First-principles data

Q: What does r2SCAN+rVV10 give for a L12 VRh3(110)/t-ZrO2(100) stack, lattice match 2 (remark: this method failed a lab check: work of separation)?
A: The work of separation is 2.77 J/m2.

Task: estimate the r2SCAN+rVV10 result for Fm-3m Ca(100) on Pm-3m NbRh3(100).
Answer: work of separation 2.92 J/m2, minimum interfacial distance 2.87 angstrom and Φ(Ca) − Φ(NbRh3) -1.79 eV

Q: What does r2SCAN+rVV10 with HSE06 band edges give for rhombohedral KHoS2(10-14) on a tetragonal Bi2O2Se(103) substrate (remark: 4f levels left out)?
A: The valence-band offset (KHoS2 minus Bi2O2Se) is -0.0141 eV and the conduction-band offset (KHoS2 minus Bi2O2Se) is 2.22 eV.

Task: estimate the r2SCAN+rVV10 result for a hexagonal YCu5(10-10)/hexagonal AlN(11-20) stack (remark: this method failed a lab check: work of separation).
Answer: work of separation 2.00 J/m2